Computed values

Compound & Space group & Case & Functional & Remark & Result & experiment \\
\hline
indium (In) & - & (0001) film, thickness t ≈ 14 Å & DFT (PBE) & doubtful & out-of-plane distance between the outermost atoms 11.00 Å & - \\
InAl$_5$N$_6$ & Cm & substitutional carbon impurity at the nitrogen site (CN) (site 1 of 6), sublattice concentration 1/18 & HSE06@PBE & - & calculated largest E$_g$ near the Fermi energy 2.277 eV; calculated occupied-unoccupied gap 1.119 eV; total magnetic moment per cell 1 μB; maximum site-projected spin moment 0.182 μB & - \\
FeCo$_4$ & C2/m & - & SevenNet-0 (machine-learned potential) & without LO-TO splitting & highest-frequency Γ mode without LO–TO splitting 244 cm-1 & - \\
SnGeSe2 & P21/m & sheet, 1 layer & rev-vdW-DF2 & doubtful & CBM depth below vacuum 3.45 eV & - \\
Li$_2$ZnSi$_3$ & P3m1 & (11$\bar{2}$0) surface, t$_{film}$ = 6.1 Å & DFT (PBEsol) & - & work function 4.56 eV & - \\
NbMo & R$\bar{3}$m & - & DFT (PBEsol) & - & unit-cell parameter a 4.522 Å; unit cell dimension c 5.509 Å; calculated density 9.642 g/cm³; ⟨d$_{NN}$⟩ 2.755 Å; average distance between Mo and its 8 nearest neighbours 2.764 Å & - \\
KMgP & P4/nmm & neutral potassium-site vacancy (VK), 24-atom supercell & r2SCAN meta-GGA & doubtful & total magnetic moment per cell 0.970 μB & - \\
Ni$_2$Ag$_3$ & C2/m & (100) surface, t$_{film}$ = 3.8 Å & DFT-LDA & - & magnetic moment 0.20 μB per atom & - \\
lithium iodide (LiI) & - & (001) film, thickness t ≈ 15 Å & r2SCAN+rVV10 & - & ionization energy 6.26 eV & - \\
V$_2$TaMoC$_4$ & C2/m & neutral carbon-site vacancy (v$_{\mathrm{C}}$) (next to 1 Mo, 2 Ta and 3 V), 32-atom supercell & DFT (PBEsol) & - & average outward breathing displacement of the defect's nearest neighbours 0.107 Å; largest displacement magnitude among host-lattice atoms 0.182 Å & - \\
Zr$_2$N & P4$_2$/mnm & (100) surface, t$_{film}$ = 10.7 Å & DFT (PBE) & - & work function 2.52 eV & - \\
wurtzite cadmium telluride & - & (10$\bar{1}$0) surface, t$_{film}$ = 16.2 Å & r2SCAN+rVV10 & - & ionization energy 5.58 eV & CdTe (F-43m): ionisation energy = 5.8 eV \\